With vdW-DF-C09, we obtain for Ca$_2$SO in P4/mmm, No. 123 a Debye characteristic temperature from elastic data of 542.1 K.
With PBEsol, we obtain for ordered Sc$_{0.5}$In$_{0.5}$N in C2/m, No. 12 a Debye characteristic temperature from elastic data of 606.8 K.
With PBE, we obtain for Li$_3$LaPAs in P3m1, No. 156 a Debye characteristic temperature from elastic data of 401.7 K.
With PBEsol, we obtain for CdInAlO$_4$ in R3m, No. 160 a Debye characteristic temperature from elastic data of 365.7 K.
Calculations on AuInO$_2$ in R-3m, No. 166 with PBEsol yield a Debye characteristic temperature from elastic data of 257.3 K.
With r2SCAN, we obtain for InGa$_2$Al$_3$As$_6$ in P31m, No. 157 a Debye characteristic temperature from elastic data of 347.2 K.
With PBEsol, we obtain for Pd$_3$Fe in Pm-3m, No. 221 (in the unit cell of Ni$_3$Fe) a Debye characteristic temperature from elastic data of 557.4 K.
With PBE, we obtain for ordered Nb$_{0.5}$Ta$_{0.5}$Si in P4/mmm, No. 123 a Debye characteristic temperature from elastic data of 366.9 K.
With PBE, we obtain for MoTaSi$_2$ in R-3m, No. 166 a Debye characteristic temperature from elastic data of 290.2 K.
With PBE, we obtain for bcc Fe in Im-3m a Debye characteristic temperature from elastic data of 475.8 K. In experiments on Fe (Im-3m), the Debye temperature is 467 K (α, bcc).
Calculations on ordered TlCl$_{0.5}$Br$_{0.5}$ in P4/mmm, No. 123 with LDA yield a Debye characteristic temperature from elastic data of 144.2 K.
Calculations on CdHgZn$_2$S$_4$ in P3m1, No. 156 with PBEsol yield a Debye characteristic temperature from elastic data of 245.4 K.
With r2SCAN, we obtain for TaP in I4$_1$md, No. 109 a Debye characteristic temperature from elastic data of 438.7 K.
Calculations on InGa2As2Sb in Imm2 with r2SCAN (remark: doubtful) yield a Debye characteristic temperature from elastic data of 278.7 K.
Calculations on ZrSi3O8 in Cmmm with LDA yield a Debye characteristic temperature from elastic data of 928.0 K.
With PBEsol, we obtain for CSiO$_4$ in I4$_1$md, No. 109 a Debye characteristic temperature from elastic data of 747.9 K.